Simulation summary

Compound, Symmetry, Theory, Remark, Result
Li2RhO3, "C2/m, no. 12", r2SCAN, -, V/N 8.8 Å3/atom
Gd2WO6, "P212121, no. 19", r2SCAN+rVV10, the magnetic order is undecided, maximum atomic magnetic moment μ_max 6.87 Bohr magnetons; magnetic polarization J 0.00 T; energy gain of the FM state over the most stable alternative spin configuration -1 meV per magnetic atom